Computed values

Crystal & Space group & Theory & Remark & Result & observed \\
\hline
scandium rhodium carbide ScRh$_{3}$C & No. 221 & r2SCAN & - & absorptance averaged over the solar spectrum in the opaque limit 46 %; VLT (10 nm film) 13 %; average interband contribution to Im(ε) in the 800–2500 nm range 30 & - \\
RbNbSe3 & Cmc21 & r2SCAN+rVV10 & - & C$_{abs}$/V of a small sphere in water (400–700 nm) 14 μm²/μm³; C$_{abs}$/V of a small sphere in water (700–1350 nm) 2.8 μm²/μm³ & - \\
Rh-Ga compound Rh$_{2}$Ga$_{9}$ & No. 7 & r2SCAN & metallic, and in good metals electrons carry most of the heat & carrier thermal conductivity LσT at room temperature calculated with PBEsol 11 W/m-K; K/μ 1.90; speed of longitudinal sound waves 4.70 km/s; shear wave velocity 2.61 km/s; average speed of sound 2.91 km/s; Debye temperature θ$_{D}$ 342 K; minimum lattice thermal conductivity 0.86 W/m-K & Debye temperature 324 K (Rh2Ga9 type) \\
Sr-Pt-Sn compound Sr$_{2}$Pt$_{2}$Sn & No. 15 & r2SCAN & - & resistivity–mean free path product along the worst axis 36.0 ×10⁻¹⁶ Ω m² & - \\
BaCuCmSe$_{3}$ & No. 63 & r2SCAN+rVV10 shifted to the HSE06 gap & - & static refractive index n(0) 2.62; clamped-ion dielectric permittivity ε(∞) 6.87; index of refraction n for 589 nm light 2.86; long-wavelength refractive-index anisotropy 0.096; optical anisotropy Δn (589 nm) 0.122; direct absorption onset at α = 1 μm⁻¹ 2.46 eV & - \\
rubidium silver fluoride Rb$_{2}$AgF$_{6}$ & No. 12 & r2SCAN shifted to the HSE06 gap & - & principal refractive index at 589 nm (axis inclined 9° to c) 1.76; RI at 589 nm (along b) 1.83; refractive index at 589 nm for light polarized almost perpendicular to the bc plane 1.98 & - \\
Pt-Ag-Au compound Pt$_{2}$Ag$_{2}$Au$_{5}$ & No. 2 & r2SCAN & - & density of states at the Fermi energy including spin-orbit interaction 0.36 per eV per atom & - \\
Ba$_{3}$NbP$_{3}$O & No. 62 & HSE06 & - & calculated minimum direct band gap 1.76 eV; calculated SOC-corrected band gap 1.72 eV & - \\
NaPbIn2Br5 & Cmc21 & r2SCAN+rVV10 & - & 6s-projected electron count per Pb site in the occupied bands 2.0; centroid of the occupied Pb 6s PDOS (E$_{VBM}$ = 0) -7.40 eV; 6p-projected electron count per Pb site in the occupied bands 1.4; 5s-projected electron count per In site in the occupied bands 1.9; centroid of the occupied In 5s PDOS (E$_{VBM}$ = 0) -2.53 eV; 5p-projected electron count per In site in the occupied bands 0.9 & - \\
Ta-Au-Zn compound TaAuZn & No. 129 & r2SCAN & - & principal component of the electric field gradient at the tantalum site 1.51 ×10²¹ V/m²; EFG asymmetry parameter η at the Ta site 0.00; size of the Ta NMR quadrupolar coupling C$_{Q}$ 116 MHz; highest Ta NQR frequency 24.9 MHz; principal component of the electric field gradient at the zinc site 1.25 ×10²¹ V/m²; EFG asymmetry parameter η at the Zn site 0.00 & - \\
magnesium palladium arsenide Mg$_{5}$Pd$_{6}$As & No. 65 & r2SCAN & - & K$_{0}$ 110 GPa & - \\
calcium palladium platinum phosphide Ca$_{2}$Pd$_{2}$Pt$_{4}$P & No. 139 & r2SCAN & - & calcium 3d density of states at the Fermi energy per eV per calcium atom 0.088; palladium 4d density of states at the Fermi energy per eV per palladium atom 0.35; platinum 5d density of states at the Fermi energy per eV per platinum atom 0.49; phosphorus 3p density of states at the Fermi energy per eV per phosphorus atom 0.60 & - \\
Pr$_{3}$SbO$_{7}$ & No. 63 & r2SCAN & - & K/μ 1.81; speed of longitudinal sound waves 5.95 km/s; shear wave velocity 3.35 km/s; average speed of sound 3.73 km/s; Debye temperature θ$_{D}$ 453 K; minimum lattice thermal conductivity 1.2 W/m-K & - \\
CuNi2Se4 & Fd-3m & r2SCAN & - & EFG asymmetry parameter η at the Se site 0.00 & - \\
rhodium titanium antimonide Rh$_{2}$TiSb & No. 139 & r2SCAN & - & rhodium 4d density of states at the Fermi energy per eV per rhodium atom 0.50; titanium 3d density of states at the Fermi energy per eV per titanium atom 0.69; antimony 5s density of states at the Fermi energy per eV per antimony atom 0.014; antimony 5p density of states at the Fermi energy per eV per antimony atom 0.23 & - \\
calcium palladium silicide Ca$_{2}$Pd$_{6}$Si & No. 166 & HSE06 & - & calculated electronic band gap 0.00 eV & - \\